Simulation summary

hydroxylated α-cristobalite SiO2(101) (4.9 single silanols/nm²), reaction O-H* + MoCl5 → O-MoCl4* + HCl, 1.63 nm² supercell, gas pressure 10 Pa / transition-state theory on HSE06-D3(BJ)//r²SCAN+rVV10 (remark: r2SCAN+rVV10 missed its lab check on sticking probabilities; a lower path may exist; a proton moves first, over the path's highest saddle; includes a surface proton's move) / log10 of the net rate per site in s⁻¹, ignoring competing reactions (150 °C) 3.7 / log10 of the net rate per site in s⁻¹, ignoring competing reactions (250 °C) 2.7 / log10 of the net rate per site in s⁻¹, ignoring competing reactions (350 °C) 1.9 / log10 of the net rate per site in s⁻¹, ignoring competing reactions (450 °C) 1.4
clean TiN(100) surface, reaction Ru(tmm)(CO)3 → Ru(tmm)(CO)2* + CO* (Ru(tmm)(CO)3 = tricarbonyl(trimethylenemethane)ruthenium) at a full inhibitor layer of 1-octanethiol (bound by OctSH → C8H17S* + ½ H2; 5.6 per nm²), less one molecule per cell,, 1.78 nm² supercell / rev-vdW-DF2//r²SCAN+rVV10 (remark: not checked against measurements; a higher saddle may lie on the way; from a constrained structure, not a true saddle; the reference layer relaxed to a lower form) / transition-state energy (relative to the separated reactants) 2.42 eV / shift of the transition-state energy by the inhibitor (inhibited less uninhibited surface, each at its best site) 2.72 eV